First-principles data

Within r2SCAN, TaV2Si6 [C222] (at 5 GPa) is found to have a V/N of 12.9 A^3/atom. Within MACE-MPA-0 (machine-learned potential), Au2SnSb2 [R-3m] (-1.5% biaxial strain in the (0001) plane) is found to have a strain energy per atom of 1.260 meV atom⁻¹ and a mean in-plane normal stress in the tension-positive convention of -0.526 GPa.